Calculated properties

| Crystal | Symmetry | Theory | Remark | Longitudinal acoustic velocity [km/s] | Transverse acoustic velocity [km/s] | Average sound velocity [km/s] | Debye temperature (ΘD) [K] | Theoretical minimum κL [W/m-K] | observed |
|---|---|---|---|---|---|---|---|---|---|
| CrMnCo2 | P4/mmm, No. 123 | r2SCAN meta-GGA | metallic, and in good metals electrons carry most of the heat | 5.40 | 2.88 | 3.22 | 419 | 1.2 | - |
| monoclinic perovskite LaVO3 | - | r²SCAN+U | - | 6.71 | 3.65 | 4.07 | 528 | 1.5 | LaVO3 (Pnma): Debye temperature = 235 K |